α-cristobalite SiO₂(101) surface with 4.9 single silanol groups per nm², band of the C-H stretch of CH bonded to two C and Ru (5 modes per cell) at the reacting site before the step O-Ru(C5H5)* + H2O → O-Ru(OH)* + CpH (earlier: RuCp2 binds at O-H and loses Cp as CpH), 1.6 nm² surface cell by r²SCAN+rVV10 -> mean length of the stretching bonds 1.081 Å, Cartesian force constant between the bond's two atoms (along the bond) 33.7 eV/Å²